First-principles data

aqueous reaction H2O2 + H16Ge10 (SMILES [GeH2]1[GeH]2[GeH2][GeH]3[GeH2][GeH]1[GeH2][GeH]([GeH2]2)[GeH2]3) → H2O + H16Ge10O (SMILES [O]1[GeH2][GeH]2[GeH2][GeH]3[GeH2][GeH]1[GeH2][GeH]([GeH2]2)[GeH2]3), 1 M undissociated species in pure water, implicit solvent only; LC-ωPBE-D3(BJ)/SMD//B3LYP-D4 (remark: checked against only a few measurements); ΔG at 25 °C: -322.2 kJ mol⁻¹
reaction Ni(iPr-dad)* → Ni(CH3CH(CH3)NCHCHNC(CH3)CH3)* + H* on Al-terminated Ni2Al3(10-11), iPr-dad: 1,4-diisopropyl-1,4-diazabutadiene; harmonic transition-state theory on RPBE//rev-vdW-DF2; log10(k1/s⁻¹), forward step, T = 200 °C: 4.7; log10(k1/s⁻¹), forward step, T = 300 °C: 6.2; log10(k1/s⁻¹), forward step, T = 400 °C: 7.2; log10(k_rev/s⁻¹) at 300 °C, per site at unit coverages: 8.6
reaction in which H₂O₂ in water oxidizes the gallium–phosphorus bond of the GaP model cluster Ga(OH)₂(H₂O)-PH₂, no further explicit waters, etchant at 1 mol/L, an alternative to the lowest path found, multistep oxidation; LC-ωPBE-D3(BJ)/SMD//B3LYP-D4 (remark: this method missed its lab check; the metal has fewer neighbors than in many solids, so may react far more easily than its film; the metal may hold too few waters; ωB97M-V's barriers on metals are below measured ones); ΔG‡(25 °C, largest rise from reactants or any earlier minimum): 117.0 kJ mol⁻¹
Si-site Cu at the commensurate B20 CoSi(001)/TiN(111) heterointerface, Ti-terminated on the TiN side, A = 1.15 nm² per solute, coincidence lattice of 6:15 surface meshes, azimuthal rotation 0°, TiN strained by 1.5% and -2.4%; r2SCAN (remark: not checked against measurements; an idealized interface, with no sites tried inside the TiN; r2SCAN probably overstates its magnetism; the host has moments that may be an artifact; the interface was relaxed in a higher electronic state; the conductor would break within itself first); free surface segregation energy, bulk CoSi substitutional site → CoSi fracture surface (negative when surface-bound): -0.11 eV
GaP, Mg substituting for Ga paired with Mg substituting for Ga, charge -1, spin 1/2, about C2v symmetry, nucleus: P with 3 Ga at 2.33 to 2.35 Å and 1 Mg at 2.48 Å, 3.89 Å from the atom with the most spin, mean of 2 alike; HSE06 (remark: probably depends on the cell's size); atomic spin population (Voronoi partitioning): 0.092 electrons; net s-electron spin within the atom's projector augmented-wave sphere: 0.003 electrons; PAW-sphere p spin population of the atom: 0.056 electrons
reaction Ru(dmpd)2* → Ru(CH₃C(CH)CHC(CH₂)CH₃)(dmpd)* + H* on Ru(10-15) precovered with 5.9 CO per nm², 1.69 nm² cell, dmpd: 2,4-dimethylpentadienyl; rev-vdW-DF2 (remark: this method missed its lab check on clean surfaces' barriers); energy barrier for the surface reaction from the adsorbed initial state: 0.03 eV
m-ZrO₂, Au substituting for Zr, charge -1, atom: Au with 4 O at 1.96 to 2.03 Å, part of the defect; HSE06 ΔSCF on r2SCAN geometries (remark: such values missed their lab check, which had only other elements; the frozen core may make Au's shifts too large); Au 4f XPS chemical shift vs. Au on the Zr site (q = -3): 3.01 eV
(0001)-oriented hexagonal La₂O₃ with a hydroxylated surface carrying 10.0 OH sites per nm², surface O atom (bonded to H and 2 La; accepting an H bond from O; 0.2 Å above the adsorbate-free surface's top heavy atom) beside intact adsorbed HCOOH, adsorbed at an areal density of 0.83/nm²; HSE06 ΔSCF on r2SCAN+rVV10 geometries (remark: its lab check passed, but had no case like this; one of several forms of this termination; the surface is metastable, as it has a lower form; at best metastable, as a reacted form is lower; a bond of the surface opens; a little less sure, as it converged slowly); O 1s BE (vs. E_vac of the adsorbate-free surface, one-point calibration to experiment): 534.52 eV
O diffusion in Rh toward the stepped (211) surface, O_sub → O_ads between lowest-energy sites, starting depth ≤ 2.15 Å, weakest-bound of 7 adatoms per cell (9.9 nm⁻²), the rest coadsorbed; rev-vdW-DF2 (remark: not checked against measurements; metastable, as a structure with another adatom moved lies lower; rough, as the saddle is mainly a motion of other atoms; the saddle leads to a state with another adatom moved); ZPE correction to the activation energy: -0.03 eV; kinetic prefactor (300 °C): 8e+12 s⁻¹
bare tetragonal SrTiO3(001), SrO-ended, ordered monolayer of the amine C12H27N (R-NH2 → RNH2*, R = dodecyl); optB88-vdW on rev-vdW-DF2 geometries (remark: this kind of calculation missed its lab check); preferred areal density based on per-molecule energy (3.3 versus 4.95): 4.95 molecules/nm²
the reaction W(C2H5)Br4* → WBr4* + C2H5* on W(110); harmonic transition-state theory on optB88-vdW//rev-vdW-DF2 (remark: the same calculation in rev-vdW-DF2 missed its lab check on barriers; only an estimate, as no saddle converged; a reactant or product has no intact minimum); log10(k_rev/s⁻¹) at 300 °C, per site at unit coverages: -1.0
rutile GeO₂, Ga substituting for Ge paired with Al substituting for Ge, charge -1, spin 1/2, about Cs symmetry, nucleus: O with 2 Ge at 1.86 to 1.87 Å and 1 Al at 1.88 Å, 2.67 Å from the atom with the most spin, mean of 2 alike; DD-PBE0 on HSE06 geometries; ¹⁷O Fermi contact term: -2.93 MHz; ¹⁷O anisotropic HFCC A_aniso (A∥ = A_iso + 2A_aniso): -4.18 MHz; ¹⁷O quadrupole coupling constant: 6.35 MHz; atomic spin population (Voronoi partitioning): 0.021 electrons
Re (P6₃/mmc), tensile loading in the [2-1-10] direction, uniaxial stress state; r2SCAN (remark: in r2SCAN the structure is unstable, or nearly so, even before it's strained; the structure may change to another form before the highest stress); transverse strain along [0001] at 8.1% tensile strain: -2.5 %; transverse strain along [0001] at 8.8% tensile strain: -2.9 %; transverse strain along [0001] at 10% tensile strain: -3.2 %; transverse strain along [0001] at 12.5% tensile strain: -3.9 %; transverse strain along [0001] at 14.2% tensile strain: -4.4 %; transverse strain along [0001] at 15% tensile strain: -4.6 %
near-interface Ga vacancy, SiO₂ on (1-100) GaN, 0.6 Å into the GaN from interface 2, at a site bonded to 3 N + 1 O, Fermi level at the VBM of GaN, against α-Ga; r2SCAN (remark: one site in one model; not converged with the cell's size; not checked against measurements); E_form(q = -3): 12.73 eV
gas-phase adduct of Hf(CH₃O)I₃ with CH₃OH preceding protonolysis to Hf(CH₃O)₂I₂ and HI, multiplicity = 1; ωB97M-V//ωB97X-D3(BJ) (remark: not checked against measurements); enthalpy relative to the separated reactants at 298 K: -87.0 kJ mol⁻¹
bimolecular gas-phase exchange IrCl(CO)₃ + AlI₃ → IrI(CO)₃ + AlClI₂; ωB97X-D3(BJ); d(Ir–I) of the new bond in the first product: 2.62 Å; Mayer bond index for the Ir-I bond formed in the first product: 0.75; q_Hirshfeld(Ir) in product 1: -0.04 e
bare monoclinic HfO2(001), surface O atom (bonded to 2 Hf, and to Si of the adsorbate; 0.1 Å above the adsorbate-free surface's top heavy atom) beside reacted SiMe3(NHSiMe3) (split into C3H10NSi (on Hf) and C3H9Si (on O)), coverage 0.95 per nm²; r2SCAN on r2SCAN+rVV10 geometries (remark: the surface is metastable, as it has a lower form; other products may be lower); ground-state partial charge on O from Bader analysis: -1.51 e; net Bader charge of the core-ionized oxygen atom, core-hole charge included: -0.89 e
β-Ga2O3 (C2/m), N on O's site next to S on O's site, charge 0, spin 1/2, on the O site with 3 Ga at a mean 1.91 Å and the O site with 3 Ga at a mean 1.87 Å, about C1 symmetry, nucleus: N with 3 Ga at 1.86 to 1.94 Å, part of the defect and with the most spin; PBEsol on HSE06 geometries (remark: this charge is never the stable one); ¹⁴N isotropic hyperfine coupling constant: 24.5 MHz; nitrogen-14 anisotropic hyperfine parameter (A∥ − a)/2: 36.1 MHz; ¹⁴N nuclear quadrupole coupling constant: 3.28 MHz; atomic spin population (Voronoi partitioning): 0.768 electrons
gaseous Fe(acac)3⁻, quintet, anion of: tris(acetylacetonato)iron; ωB97X-D3(BJ); Fe partial atomic charge (Hirshfeld): 0.39 e; least positive Hirshfeld charge on one acetylacetonato ligand: -0.47 e; most positive Hirshfeld charge on one acetylacetonato ligand: -0.46 e; Hirshfeld ρs(Fe): 3.68; lowest Hirshfeld spin population on one acetylacetonato ligand: 0.10; highest Hirshfeld spin population on one acetylacetonato ligand: 0.11
the gas-phase abstraction Rh(acac)(cod) + CH3 → Rh(cyclo[CH2CH2CHCHCH2CHCHCH])(acac) + CH4, acac: acetylacetonate, cod: 1,5-cyclooctadiene; PW6B95-D3(BJ)//ωB97X-D3(BJ) (remark: the same calculation in ωB97M-V missed its lab check on activation energies); enthalpy of activation at 298 K (doublet pathway, from separated reactants): 22.5 kJ mol⁻¹
β-Si₃N₄(0001) slab terminated by 6.0 NH₂ and 6.0 NH per square nanometer of surface, N atom (in C4H12N2Sb; bonded to 2 C and Sb; one of 2 alike) of the adsorbed product of the step N-H* + Sb(NMe2)3 → N-Sb(NMe2)2* + HNMe2, adsorbed at an areal density of 0.67/nm²; r2SCAN ΔSCF on r2SCAN+rVV10 geometries (remark: its lab check passed, but had no case like this; the product may have lower forms); initial-state term of ΔEB(N 1s) relative to the substrate line: 1.53 eV
Mo(110) (clean), band of the C-H stretch of CH3 bonded to N (the lower in wavenumber of 2 such; 2 modes per cell) at the reacting site before the step NMe2* + H* → HNMe2 (earlier: HNMe2 dissociates at a bond to H), cell area 1.1 nm²; PBEsol (remark: not checked against measurements); integrated IR absorption intensity per cell, polarised along the surface normal: 11 km/mol
W-doped rutile GeO₂ (P42/mnm) with 2.08% of the Ge sites substituted (7.5×10²⁰ cm⁻³), q = 0 dopants in a periodic supercell, undoped-host r2SCAN lattice parameters, site symmetry D2h, scalar-relativistic; TASK on r2SCAN geometries (remark: not checked against measurements; another form is close in energy, and other methods may prefer it); calculated E − E_VBM of the second-lowest majority-spin impurity band in the gap, band average: 3.07 eV; calculated E_min − E_VBM of the second-lowest majority-spin impurity band in the gap: 3.06 eV; calculated E_top − E_VBM of the second-lowest majority-spin impurity band in the gap: 3.07 eV; filling fraction of the second-lowest in-gap impurity band in the majority-spin channel: 100 %; share on W of the second-lowest majority-spin impurity band in the gap: 70 %; weight of the second-lowest majority-spin in-gap impurity band on the atoms neighboring W: 19 %
amorphous TiSi2O6, one CH4 molecule, at one cell's lowest site, centred 2.75 Å from the nearest atom of the undisturbed glass, closest contact H to O 2.48 Å, at rest; r2SCAN+rVV10 (remark: a learned potential made the glass; bonds of the glass change; counted from a lower form of the glass); net charge of the molecule from Bader analysis: 0.01 e; maximum intramolecular bond length d_max: 1.091 Å; max. atomic displ. (host atoms): 0.76 Å; glass strain energy: 0.10 eV